compound, symmetry, method, formation energy [eV/atom], expt.
CoPt3, Cmmm, r²SCAN, -0.06, -
Rh2NbAl, Fm-3m, r²SCAN, -0.70, -
CsAl7Sb4As2Te2, I-4m2, r²SCAN+rVV10, -0.48, -
Sc2Ni12Ge7, P-6, r²SCAN, -0.45, -
NaSr15Ir8Ta8O48, P1, r²SCAN, -2.63, -
TlGaO2(OH)2, P2_1/m, HSE06+D3, -1.22, -
GeSi2O6, C2, r²SCAN, -2.59, -
Ba2LaYPd4, P2/c, r²SCAN, -0.71, -
Ac3Pb4, Cmcm, r²SCAN+rVV10, -0.72, -
KLaCo3Ge3, P4/nmm, r²SCAN+rVV10, -0.34, -
Cs2Mg5B4N8, C2/c, r²SCAN, -0.98, -
Ba8Zr5W2O24, Cmmm, r²SCAN, -3.31, -
Hf2NiGe2PS, P4/nmm, r²SCAN, -0.92, -
LaCu9Cd2, P6_3/mmc, r²SCAN, -0.11, -
MgSi2B12, Aem2, r²SCAN, -0.12, -
Na2Li4SbAs, I4_1/amd, HSE, -0.66, -
NaCl-type silver(I) fluoride, -, r²SCAN+rVV10, -1.14, "formation enthalpy = -202.9 kJ/mol, or -1.051 eV/atom (298 K)"
NiSi3, P2_1/m, r²SCAN+rVV10, -0.15, -
Li8Ti12B32F, P-6m2, r²SCAN, -0.92, -
Cd3Zn2TeSe4, Imm2, r²SCAN+rVV10, -0.70, -
vanadium antimonate (VSbO4), C2/c, r²SCAN+D4, -2.05, -
HfMo3C3, Pm-3m, r²SCAN, -0.26, -
LuIn3O6, R32, r²SCAN, -2.32, -
Mg3Ga10Ge3P16, P-43n, r²SCAN, -0.47, -